{"formula": "Ca10Si6F", "sg": "I-42m", "xc": "r2SCAN meta-GGA", "mean Bader basin volume (Ca) [Å³]": 15.6, "mean Bader basin volume (Si) [Å³]": 42.7, "mean Bader basin volume (F) [Å³]": 14.8}
{"formula": "OsU3Tl2O12", "sg": "Cm", "xc": "r2SCAN meta-GGA", "mean Bader basin volume (Tl) [Å³]": 36.2, "mean Bader basin volume (U) [Å³]": 14.8, "mean Bader basin volume (Os) [Å³]": 10.6, "mean Bader basin volume (O) [Å³]": 15.9}
{"formula": "Ir3Fe", "sg": "P63/mmc", "xc": "r2SCAN meta-GGA", "mean Bader basin volume (Fe) [Å³]": 9.0, "mean Bader basin volume (Ir) [Å³]": 15.4}
{"formula": "Zn3AgBa4", "sg": "Pmm2", "xc": "r2SCAN meta-GGA", "mean Bader basin volume (Ba) [Å³]": 35.4, "mean Bader basin volume (Ag) [Å³]": 38.5, "mean Bader basin volume (Zn) [Å³]": 34.6}